DFT results

HSE06 hybrid DFT predicts that Ta2AuMg (space group P4/mmm) has an elastic stiffness coefficient c$_{13}$ of 105.8 GPa, an elastic stiffness coefficient c$_{33}$ of 177.5 GPa, an elastic stiffness coefficient c$_{44}$ of 111.3 GPa, a Voigt-Reuss-Hill Poisson ratio ν$_{VRH}$ of 0.318, a longitudinal sound velocity v$_{l}$ (polycrystalline) of 4.025 km/s and an aggregate shear-wave velocity V$_{S}$ of 2.080 km/s.

r2SCAN meta-GGA predicts that AsAuGe (space group R3m, no. 160) has a hole effective mass m$_{h}$* harmonically averaged over directions of 0.216 m_0.

r2SCAN meta-GGA gives LiGaSTe (space group I212121) an E$_{form}$ of -0.9 eV per atom.

r2SCAN meta-GGA predicts that Co$_{4}$Ge$_{4}$NbTa$_{3}$ (space group P$\bar{4}$3m, no. 215) has a static dielectric constant of 29.

r²SCAN+SOC predicts that SSn$_{6}$Te$_{5}$ (space group P$\bar{3}$m1, no. 164) ((10$\bar{1}$0) in-plane biaxial strain of -3%) has a strain energy of 12.61 meV/atom and a mean in-plane normal stress in the tension-positive convention of -2.080 GPa.

DFT (PBEsol) predicts that CaCuNiP2 (space group I-4m2) has a bulk modulus B of 121 GPa.

SevenNet-0 (machine-learned potential) gives Mg3Sc4Cu (space group P4/mmm) (remark: doubtful: it relaxed to a cell whose proportions differ from the given one's by over 8%; without LO-TO splitting) an ω$_{max}$(Γ) of 189 cm⁻¹.

HISS predicts that As$_{2}$CaCu$_{4}$ (space group R$\bar{3}$m, no. 166) has a D(E) averaged from about 0.2 eV below to about 0.2 eV above E$_{F}$ of 0.088 states/eV per atom.

HSE06+D3(BJ) predicts that Hf2ZrS2Se4 (space group C2/m) (-3% biaxial strain in the (001) plane, other dimensions held) has a computed VBM–CBM gap of 0.5 eV.

r2SCAN meta-GGA predicts that AgAlSe$_{4}$Si (space group I$\bar{4}$, no. 82) (+1% [001] uniaxial strain) has an average lateral strain of -0.413 %.

PET-OMAD-S (machine-learned potential) gives CaGa2Si2 (space group P63/mmc) (remark: without LO-TO splitting) an ω$_{max}$(Γ) of 320 cm⁻¹.

r²SCAN+D3(BJ)-ATM gives CdCs$_{2}$S$_{2}$ (space group Ibam, no. 72) ((010) in-plane biaxial strain of -0.8%) a computed smallest direct gap of 2.931 eV.